Crystal; Symmetry; Functional; Result
Y5Ge3C; P6_3/mcm; r²SCAN; "perceptual lightness L* 72; CIE a* -7; colour coordinate b* 3; CIELAB chroma 7"
La3NiPd; P2_1/m; r²SCAN; "real relative permittivity (n² − k²) at 633 nm -8.2; optical dielectric constant (imaginary part, 633 nm) 19"
CuC8H16S4Br; I4; r²SCAN+rVV10; "closest C–H contact distance 1.09 angstrom; closest C–S contact distance 1.81 angstrom; closest Cu–Br contact distance 2.47 angstrom"
IrInGe; P4/nmm; r²SCAN; "plasma energy ħω_p 6.21 eV; rms Fermi velocity ⟨v_F²⟩^(1/2) 8.08 ×10⁵ m/s; λ × ρ0 10.8 ×10⁻¹⁶ Ω m²; minimum plasma frequency 5.42 eV; maximum Drude plasma frequency 6.57 eV; figure of merit ρλ along the optimal transport axis 9.79 ×10⁻¹⁶ Ω m²"